Calculated properties

We ran BEEF-vdW on C5As4 (space group R3c) and found that its formation energy is 1.2 eV/atom.
We ran PBEsol on Ag2MgSnS4 (space group I-42m, #121) and found that its formation energy is -0.5 eV/atom.
We ran r²SCAN-L on MnFe2Co (space group I4/mmm, #139) (remark: doubtful: it includes the strain energy of another functional's geometry) and found that its formation energy is 0.2 eV/atom.
We ran RPA@PBEsol on TiIrCoCu (space group F-43m) (remark: doubtful: it includes the strain energy of another functional's geometry) and found that its formation energy is -0.3 eV/atom.
When Ru2O2BrCl3 (space group C2, #5) is calculated with r²SCAN+rVV10, the formation energy is -0.9 eV/atom.
We ran PBEsol on BAl6P2As5 (space group Imm2, #44) and found that its formation energy is -0.3 eV/atom.
When Y3ScBi4O12 (space group Pm) is calculated with r²SCAN, the formation energy is -2.4 eV/atom.
We ran HSE06 on KSbF4 (space group C2, #5) (remark: doubtful: it includes the strain energy of another functional's geometry) and found that its formation energy is -2.6 eV/atom.
When CrCo5 (space group P-62m, #189) is calculated with PET-OMat-S (machine-learned potential), the formation energy is 0.0 eV/atom.
When HfCr2N (space group Cmmm, #65) is calculated with BLYP, the formation energy is -0.5 eV/atom.
When Hf3S2Te4 (space group P3m1, #156) is calculated with TM (remark: doubtful: it includes the strain energy of another functional's geometry), the formation energy is -1.1 eV/atom.
When SnHgSe2 (space group Cm, #8) is calculated with PBEsol, the formation energy is -0.2 eV/atom.
When LuB2C2 (space group P4/mbm, #127) is calculated with PBEsol, the formation energy is -0.4 eV/atom.
When KNa2Au3AsP (space group Cm, #8) (Cm order) is calculated with PET-OMat-S (machine-learned potential), the formation energy is -0.5 eV/atom.
When MoPd3Rh5 (space group Imm2, #44) is calculated with r²SCAN+rVV10 (remark: doubtful: it includes the strain energy of another functional's geometry), the formation energy is -0.1 eV/atom.
We ran r²SCAN-L on Hf2CoRh (space group P4/mmm) and found that its formation energy is -0.6 eV/atom.